Calculations on MgPt2Si2 (No. 12) with rev-vdW-DF2 yield a formation enthalpy of -0.6 eV atom⁻¹.

Calculations on KMg4P3 (No. 123) with PET-MAD-S 1.6+D3(BJ) (machine-learned potential) yield a formation enthalpy of -0.8 eV atom⁻¹.

With SCAN+rVV10, we obtain for GaAuO3 (Cmmm) a formation enthalpy of -1.2 eV atom⁻¹.

With DFT (PBEsol), we obtain for Pb2BiI (No. 166) a formation enthalpy of -0.3 eV atom⁻¹.

With DFT (r2SCAN), we obtain for NiPd3O4 (Fmmm) (remark: doubtful: two programs disagree under PBEsol) a formation enthalpy of -0.7 eV atom⁻¹.

With hybrid DFT (HSE06), we obtain for Ba2ZrNbO6 (No. 225) (remark: doubtful: it includes the strain energy of another functional's geometry) a formation enthalpy of -3.2 eV atom⁻¹.

With PET-OMAD-S (machine-learned potential), we obtain for La3Au3Bi2SbH3 (R3) a formation enthalpy of -0.7 eV atom⁻¹.

With MS2, we obtain for ordered Hg0.5Zn0.5S (No. 156) (remark: doubtful: it includes the strain energy of another functional's geometry) a formation enthalpy of -0.4 eV atom⁻¹.

With DFT (r2SCAN), we obtain for Co3In2B2 (No. 65) a formation enthalpy of 0.1 eV atom⁻¹.

With MACE-MPA-0 (machine-learned potential), we obtain for TiPd5 (No. 65) a formation enthalpy of -0.5 eV atom⁻¹.

With SevenNet-l3i5 (machine-learned potential), we obtain for AgBS2 (No. 122) a formation enthalpy of -0.2 eV atom⁻¹.

With DFT (r2SCAN), we obtain for In5GaAs3Bi3 (No. 156) a formation enthalpy of -0.2 eV atom⁻¹.

With WC, we obtain for ordered InP0.4As0.6 (No. 119) a formation enthalpy of -0.2 eV atom⁻¹.

With DFT (r2SCAN), we obtain for ZrAgGa (No. 216) a formation enthalpy of -0.2 eV atom⁻¹.

With vdW-DF3-opt2, we obtain for ordered Mg0.75Zn0.25Se (No. 65) a formation enthalpy of -1.1 eV atom⁻¹.

With DFT (PBEsol), we obtain for RbBrF6 (rubidium hexafluorobromate) (No. 166) a formation enthalpy of -1.6 eV atom⁻¹.

Calculations on KNa2VO4 (No. 121) with DFT (PBEsol) yield a formation enthalpy of -2.2 eV atom⁻¹.

With r2SCAN+SOC, we obtain for ordered Ba0.5Ca0.5Te (No. 123) a formation enthalpy of -1.9 eV atom⁻¹.

Calculations on TaRhPt (No. 194) with PET-OMat-S (machine-learned potential) yield a formation enthalpy of -0.6 eV atom⁻¹.

Calculations on ZnAl2SiP4 (I-42m) with DFT (r2SCAN) yield a formation enthalpy of -0.6 eV atom⁻¹.

Calculations on Rh5Pd (P4/mmm) with PET-OMAD-S (machine-learned potential) yield a formation enthalpy of 0.0 eV atom⁻¹.

Calculations on CdTe5 (No. 10) with hybrid DFT (HSE06) yield a formation enthalpy of -0.1 eV atom⁻¹.

With DFT-LDA, we obtain for YInAl2N4 (No. 82) a formation enthalpy of -1.3 eV atom⁻¹.

Calculations on Ba4Sc4As3P (No. 107) with MACE-MPA-0 (machine-learned potential) yield a formation enthalpy of -0.9 eV atom⁻¹.